First-principles data

## Sn2Pt2S7Te (space group Cm)
DFT-HSE06 results
unit-cell parameter a: 12.47 Å
unit-cell parameter b: 7.309 Å
unit cell dimension c: 7.371 Å

## Rh2Ni2AsP (space group No. 99), platinum replacing rhodium (next to 1 P), 1 in every 8 substituted
DFT-r2SCAN results
unit-cell parameter a: 3.555 Å
unit cell dimension c: 5.981 Å
⟨dNN⟩ at the dopant site: 2.265 Å
relative variation of the volume per atom: 0.972 %

## Nb4Mo3Ni (space group No. 47)
DFT-PBEsol results
unit-cell parameter a: 3.201 Å
unit-cell parameter b: 4.460 Å
unit cell dimension c: 8.850 Å
crystal density: 9.438 g/cm^3
mean nearest-neighbour (NN) spacing: 2.701 Å
average nearest-neighbor distance around Ni (CN = 8): 2.724 Å

## Li8PtO6 (space group R-3), N substituting for O, 4.17% N
DFT-HSE06 results
unit-cell parameter a: 5.390 Å
unit cell dimension c: 14.92 Å
mean dopant-site bond length (CN = 7): 2.078 Å
relative variation of the volume per atom: 0.536 %

## Sc2ZrZn (space group No. 123)
DFT-r2SCAN results
unit-cell parameter a: 3.239 Å
unit cell dimension c: 8.082 Å
crystal density: 4.828 g/cm^3
mean nearest-neighbour (NN) spacing: 2.981 Å
minimum distance between any two atoms: 2.903 Å

## SrIrGe3 (space group No. 107)
DFT-r2SCAN results
unit-cell parameter a: 4.477 Å
unit cell dimension c: 10.10 Å
crystal density: 8.164 g/cm^3
mean nearest-neighbour (NN) spacing: 2.608 Å
minimum distance between any two atoms: 2.403 Å

## PtZn7 (space group No. 225), palladium replacing platinum, 12.5% Pd-doped
DFT-r2SCAN results
unit-cell parameter a: 7.647 Å
mean dopant-site bond length (CN = 12): 2.704 Å
relative variation of the volume per atom: 0.013 %

## SrCa5S6 (space group C2/m), As substituting for S (site 2 of 2), 1 in 24
DFT-r2SCAN results
unit-cell parameter a: 7.084 Å
unit-cell parameter b: 12.27 Å
unit cell dimension c: 7.044 Å
mean dopant-site bond length (CN = 6): 2.961 Å
relative variation of the volume per atom: 0.722 %